Simulation summary

tetragonal GaAl₂N₃ (P4/nmm), biaxially strained by +2.4% in the (110) plane; DFT-PBEsol; energy relative to the unstrained structure: 12.04 meV per atom; average in-plane stress (tensile positive): 8.882 GPa
Y2IrGa3 (Cm); WC; N(E) within ~0.2 eV of EF: 0.561 states/eV per atom
rhombohedral Co₂NiGe₂ (R3m), +1.6% axial strain along [11-20] at fixed cross-section; SevenNet-l3i5 (machine-learned potential); energy relative to the unstrained structure: 2.427 meV per atom; uniaxial stress (tension positive): 3.924 GPa
Sc4ZnCd3Sn4 (Imm2); HSEsol (remark: doubtful: it relaxed to a cell whose proportions differ from the given one's by over 8%); calculated band gap: 0.00 eV
monoclinic Y₂H₂O₂SeS (Pm); mBEEF; average electron effective mass: 2.07 mₑ
Be2Si (Fm-3m); DFT-HSE06; calculated band gap: 0.00 eV
tetragonal TiNbMoAl (P4mm); DFT-HSE06; E_form: -0.34 eV atom⁻¹
LuZrPSe (R3m); rev-vdW-DF2; volume: 20.4 Å³/atom